Simulation summary

Crystal, Case, Functional, Remark, Result
a free-standing (-111) film of 8 cation layers cut from monoclinic (P21/c) ZrO2, bare, r2SCAN+rVV10, not checked against measurements, mean bond length of O bound to 2 cations (at the surface) 1.98 Å; mean Bader charge of O bound to 2 cations (at the surface) -1.21 e; mean bond length of O bound to 3 cations (at the surface) 2.15 Å; mean Bader charge of O bound to 3 cations (at the surface) -1.34 e; mean bond length of O bound to 4 cations (at the surface) 2.20 Å; mean Bader charge of O bound to 4 cations (at the surface) -1.36 e
"substrate-free Hf0.5Zr0.5O2 film 8 cation layers thick, cut parallel to the (010) plane of the monoclinic P21/c crystal", "alternating Hf/Zr atomic layers, clean surfaces", r2SCAN+rVV10, not checked against measurements, mean bond length of O bound to 2 cations (at the face with the higher vacuum level) 1.98 Å; mean Bader charge of O bound to 2 cations (at the face with the higher vacuum level) -1.24 e; mean bond length of O bound to 4 cations (at the face with the higher vacuum level) 2.22 Å; mean Bader charge of O bound to 4 cations (at the face with the higher vacuum level) -1.37 e